Task: estimate the r2SCAN+D3(BJ) result for As substituting for Se (site 4 of 4) in VMo2NbSe8 in P-6m2 (1 in 24) (remark: doubtful).
Answer: substitution energy 1.66 eV

Q: What does DFT (PBEsol) give for the ThCr2Si2-type BaRu$_2$As$_2$(101) surface (11.8 Å slab)?
A: The near-Fermi-level density of states (DOS, window half-width ≈ 0.2 eV) is 0.662 states/eV per atom.

Task: estimate the DFT (PBEsol) result for the (10-10) surface of Nb2FeGa3 in P63/mmc (8.7 Å film).
Answer: near-Fermi-level density of states (DOS, window half-width ≈ 0.2 eV) 0.684 states/eV per atom

Task: estimate the hybrid DFT (HSE06) result for substitutional Sn on the Pb site (Sn$_{\mathrm{Pb}}$) in Pb$_2$FeNbO$_6$ in I4/mmm, no. 139 (1 in every 6 substituted) (remark: not the ground state).
Answer: net spin magnetisation per cell 15 μB and maximum atom-resolved spin moment 4.186 μB

Task: estimate the hybrid DFT (HSE06) result for a freestanding sheet of Sn$_3$S$_4$Se$_2$.
Answer: calculated largest gap near E$_F$ 1.784 eV and calculated HOMO-LUMO gap 1.784 eV

Task: estimate the DFT-LDA result for the CaIrIn$_4$(001) surface in Pmma, no. 51 (22.3 Å slab).
Answer: near-Fermi-level density of states (DOS, window half-width ≈ 0.2 eV) 0.397 states/eV per atom

Task: estimate the hybrid DFT (HSE06) result for the Hf$_2$ZrTiN$_2$(010) surface in Amm2, no. 38 (11.2 Å slab) (remark: doubtful: it includes the strain energy of another functional's geometry).
Answer: surface energy 2.41 J/m2

Task: estimate the hybrid DFT (HSE06) result for substitutional Si on the Sn site (Si$_{\mathrm{Sn}}$) in Ca$_3$Pd$_4$Sn$_2$ in C2/m, no. 12 (1 in every 8 substituted) (remark: doubtful: it includes the strain energy of another functional's geometry).
Answer: substitution energy 0.22 eV

Task: estimate the MACE-MPA-0 (machine-learned potential) result for Y2FeC2 in C2/m (remark: without LO-TO splitting).
Answer: highest phonon wavenumber at q = 0 (without LO–TO splitting) 652 cm^-1

Task: estimate the DFT (PBEsol) result for Cd2Hg8S5Se5 in Cm.
Answer: G$_H$ 14.79 GPa, Hill-averaged Young's modulus 40.75 GPa and Hill-averaged Poisson ratio 0.378

Task: estimate the WC result for the Ba$_2$PtAs$_2$(010) surface in C2/m, no. 12 (6.4 Å slab).
Answer: near-Fermi-level density of states (DOS, window half-width ≈ 0.2 eV) 0.392 states/eV per atom

Task: estimate the DFT (r2SCAN) result for the (100) surface of Pb3CdS4 in Imm2 (6.1 Å film).
Answer: calculated smallest direct gap 0.880 eV